Simulation summary

tetragonal Al7 F1 O16 Sr6 (space group I$\bar{4}$2d), oxygen antisite on the fluorine site (O$_\text{F}$) | r2SCAN with HSE06 band edges (remark: further charges may be stable) | charge-state transition level (0/−) referenced to the VBM 3.14 eV | charge-state transition level (0/−) under the CBM 2.12 eV
(11$\bar{1}$)-oriented monoclinic Ag1 Cu1 In2 Se2 Te2 surface (space group C2), Ag termination above Te, from the bulk band edges | r2SCAN+rVV10 | valence band maximum below the vacuum level 5.04 eV
CuIn$_{0.875}$B$_{0.125}$S$_2$ (space group I$\bar{4}$2d), randomly substituted solid solution | r2SCAN | atomic volume 20.3 Å³/atom
(11$\bar{2}$0)-oriented rhombohedral Co4 Si3 Zn1 surface (space group R3), Si termination above CoSi | r2SCAN | work function 5.21 eV
(001)-oriented monoclinic In1 S4 Sb1 surface (space group P2/m), 2 S termination above InSb, from the bulk band edges | r2SCAN+rVV10 | valence band maximum below the vacuum level 6.60 eV
gray As (space group R-3m), neutral As vacancy, As-rich | r2SCAN+rVV10 | formation energy without structural relaxation 1.58 eV
NbSeS (space group R3m) | HSE06 | computed band gap of the monolayer 0.72 eV
(20$\bar{1}$)-oriented monoclinic CoC$_2$O$_4$·2H$_2$O surface, CoC$_2$O$_4$ termination above 2 H, from the bulk band edges | r2SCAN+U+rVV10 | valence band maximum below the vacuum level 6.10 eV
(11$\bar{1}$)-oriented monoclinic Ba3 I2 Se4 surface (space group C2/c), I termination above Ba, from the bulk band edges | r2SCAN+rVV10 | E$_{vac}$ − E$_{CBM}$ 3.04 eV
YTiGe (space group P4/nmm), (100) surface, ending in YTiGe over YTiGe | r2SCAN | Y surface-atom displacement along the outward normal, referenced to the slab center -0.02 Å | Ti surface-atom displacement along the outward normal, referenced to the slab center -0.12 Å | Ge surface-atom displacement along the outward normal, referenced to the slab center -0.13 Å
(011)-oriented orthorhombic As1 Cu12 S16 Sb3 surface (space group Amm2), Cu$_6$SbAs termination above 2 S | r2SCAN | work function 4.23 eV
(010)-oriented orthorhombic B6 Rh1 Sc2 surface (space group Pbam), B termination above B and Sc and, on the other side, B termination above B | r2SCAN | average surface energy 3.04 J/m^2 | mean direction-averaged surface stress (tensile positive) 2.2 N/m
(001)-oriented orthorhombic Ni1 Si1 Zr1 surface (space group Pnma), Ni termination above Si | r2SCAN | Ni surface-atom displacement along the outward normal, referenced to the slab center -0.32 Å
Sb4Se3S3 (space group Pmc21), S on Sb's site, site 2b at 0.5 0.21 0.62 | r2SCAN+rVV10 with HSE06 band edges (remark: further charges may be stable) | charge-state transition level (+/−) referenced to the VBM 0.70 eV | charge-state transition level (+/−) under the CBM 0.80 eV
monoclinic indium gallium zinc oxide (space group P2/m), nitrogen–magnesium complex (N$_\text{O}$–Mg$_\text{Zn}$), compositionally ordered alloy | PBE0 | binding energy E$_b$ ((Mg$_\text{Zn}$–N$_\text{O}$)$^{0}$ from Mg$_\text{Zn}^{0}$ + N$_\text{O}^{0}$, energy cost of separating the pair) -0.16 eV | binding energy E$_b$ ((Mg$_\text{Zn}$–N$_\text{O}$)$^{-}$ from Mg$_\text{Zn}^{0}$ + N$_\text{O}^{-}$, energy cost of separating the pair) -0.08 eV
SrIn2Se4 (space group Fddd), Se on In's site, site 32h at 0.09 0.0 0.95 | HSE06 | charge-state transition level (3+/2+) referenced to the VBM 0.26 eV | charge-state transition level (3+/2+) under the CBM 2.29 eV | charge-state transition level (2+/+) referenced to the VBM 0.28 eV | charge-state transition level (2+/+) under the CBM 2.27 eV | charge-state transition level (+/0) referenced to the VBM 1.08 eV | charge-state transition level (+/0) under the CBM 1.47 eV
monoclinic Nb2 O15 P4 (space group P2$_1$), oxygen vacancy (V$_\text{O}$), lattice site 2a (0.48 0.77 0.72), growth environment most favourable for its incorporation | r2SCAN with HSE06 band edges (remark: further charges may be stable) | midgap formation energy -0.21 eV
orthorhombic Ba1 Na1 O9 P3 (space group P2$_1$2$_1$2$_1$), hydrogen interstitial (H$_\text{i}$) | HSE06 | charge-state transition level (+/−) referenced to the VBM 4.11 eV | charge-state transition level (+/−) under the CBM 3.34 eV
KDyS2 (space group R-3m), Mg on Dy's site | r2SCAN+rVV10 with HSE06 band edges (remark: 4f levels left out) | charge-state transition level (0/−) referenced to the VBM 0.59 eV | charge-state transition level (0/−) under the CBM 2.62 eV
rock-salt BaSe (space group Fm-3m), (210) surface, ending in BaSe over BaSe, from the bulk band edges | HSE06 | E$_{vac}$ − E$_{CBM}$ 2.11 eV; vs experiment: BaSe (cubic, Fm-3m): electron affinity 0.95 eV (298 K)
(001)-oriented tetragonal Cu1 Fe1 O3 S1 Sr2 surface (space group P4/nmm), O termination above Sr, from the bulk band edges | r2SCAN | E$_{vac}$ − E$_{CBM}$ 1.75 eV
hexagonal gallium(III) nitride (space group P6$_3$mc), vacancy-assisted diffusion of substitutional sulfur on nitrogen sites, wurtzite, 2+ charge state | r2SCAN (remark: The guest and the vacancy have formal charges of one sign, so they may repel, and be kept together only by the definition) | energy barrier for migration within the (0 0 1) plane 4.17 eV | energy at the top of the highest solute-atom jump 4.06 eV | upper-bound migration barrier for 3D percolation 4.41 eV
(011)-oriented triclinic Lu1 O6 V2 surface (space group P$\bar{1}$), O termination above O, O and V | r2SCAN+U | specific surface energy 0.87 J/m^2
(110)-oriented monoclinic Al2 Cu2 Se3 Te1 surface (space group C2), Te termination above Al, from the bulk band edges | r2SCAN | E$_{vac}$ − E$_{CBM}$ 3.84 eV
orthorhombic barium metaniobate (space group Pbam), cobalt atom occupying a niobium lattice site (Co$_\text{Nb}$) | r2SCAN with HSE06 band edges | charge-state transition level (−/2−) referenced to the VBM 1.70 eV | charge-state transition level (−/2−) under the CBM 2.38 eV | charge-state transition level (2−/3−) referenced to the VBM 2.74 eV | charge-state transition level (2−/3−) under the CBM 1.34 eV
monoclinic zirconium oxide, yttrium–carbon complex (Y$_\text{Zr}$–C$_\text{O}$) | HSE06 (remark: the host may rearrange around C_O(+4)) | binding energy E$_b$ ((C$_\text{O}$–Y$_\text{Zr}$)$^{3+}$ from C$_\text{O}^{4+}$ + Y$_\text{Zr}^{-}$, energy cost of separating the pair) 1.31 eV
monoclinic Ba2 Ni3 O8 (space group C2/m) | r2SCAN+U | atomic volume 13.1 Å³/atom
orthorhombic Cd2 O3 Zn1 (space group Imm2), chromium atom occupying a zinc lattice site (Cr$_\text{Zn}$), growth conditions giving the lowest defect formation energy | r2SCAN with HSE06 band edges (remark: further charges may be stable; Its formation energy is below zero at every Fermi level, so either the crystal takes up this defect in bulk, or a competing phase that would limit it isn't listed) | energy of formation for net charge +4 with the electron chemical potential at the VBM -2.82 eV | energy of formation for net charge +3 with the electron chemical potential at the VBM -2.96 eV | energy of formation for net charge +2 with the electron chemical potential at the VBM -2.66 eV
tetragonal PdBi$_2$ | r2SCAN+rVV10 | Fermi-level density of states g(E$_F$) in the presence of SOC 0.48 per eV per atom
silicon dioxide, gallium interstitial migration, α-quartz, 3+ charge state | CCSD(T) embedded in RPA+ (remark: this method missed its lab check) | migration energy along the [0 0 1] direction 0.18 eV
(10$\bar{1}$1)-oriented rhombohedral Er2 Rh3 Si1 surface (space group R$\bar{3}$m), half a layer of Rh termination above Er | r2SCAN | half the trace of the surface stress tensor (tensile positive) 3.0 N/m
trigonal Ag1 Ga1 P2 Se6 (space group P$\bar{3}$1c), iodine atom occupying a selenium lattice site (I$_\text{Se}$) | HSE06 (remark: further charges may be stable) | charge-state transition level (+/−) referenced to the VBM 1.23 eV | charge-state transition level (+/−) under the CBM 0.13 eV